## NaLiZnCl$_{4}$ (Pc)
DD-r²SCANH with spin-orbit coupling results
calculated band-gap energy: 8.44 eV

## indium sulfide (R-3c)
DFT-HSE06 results
calculated band-gap energy: 1.46 eV
experiment: In2S3 (β, I41/amd): band gap = 2.0 eV

## Ca$_{2}$ScSbO$_{6}$ (R3)
DFT-HSE06 results
calculated band-gap energy: 5.97 eV

## Rh$_{2}$Al$_{3}$P (P-4m2)
DFT-PBEsol results
calculated band-gap energy: 0.00 eV